First-principles data

Q: What does DFT-r2SCAN give for AlRh₄FeSc₂B₂ (Pmc2₁)?
A: The max. atomic moment is 1.70 Bohr magnetons, the μ_0M is 0.00 T, the Fermi-level spin polarization magnitude is 0.00 % and the ferromagnetic stabilization energy relative to the lowest competing magnetic order is -17 meV per magnetic atom.

Q: What does r2SCAN+U+rVV10 give for SnCo₂NiO₆ (Pc)?
A: The atomic volume is 9.4 Å³ per atom.

Q: What does r2SCAN+U give for VRu₂O₄F₂ (C2/m)?
A: The calculated density is 5.41 g cm⁻³, the E_hull (compound itself excluded from the hull) is 310 meV per atom and the DOS at the Fermi level is 0.56 per eV per atom.

Q: What does r2SCAN+D4 give for Hf₂SBr₂ (P6₃/mmc)?
A: The formation energy per atom is -1.50 eV per atom.

Q: What does DFT-HSE06 give for Li2MnNb2O5 (R3m)?
A: The max. atomic moment is 3.78 Bohr magnetons, the μ_0M is 0.00 T and the ferromagnetic stabilization energy relative to the lowest competing magnetic order is -324 meV per magnetic atom.

Q: What does r2SCAN+rVV10 give for In₂FeSe₃S (P1)?
A: The formation energy per atom is -0.62 eV per atom.

Task: estimate the r2SCAN+rVV10 result for Ga3SbSe3 (R3m).
Answer: atomic volume 25.5 Å³ per atom

Task: estimate the r2SCAN+rVV10 result for GaI₃ (P6₃22) (no spin).
Answer: calculated E_g^dir 1.60 eV

Task: estimate the DFT-r2SCAN result for a (100) slab of TiPdO₄ (I4̄m2).
Answer: IP 6.84 eV

Q: What does DFT-HSE06 give for CdNdFrPo₂Te (Cmcm) (remark: 4f levels left out)?
A: The calculated E_g is 1.75 eV.

Q: What does DFT-PBEsol give for V₂MgB₆ (P6₃/mmc)?
A: The atomic volume is 8.0 Å³ per atom.

Task: estimate the r2SCAN+rVV10 result for AlAg₅S₄ (P2₁).
Answer: formation energy per atom -0.40 eV per atom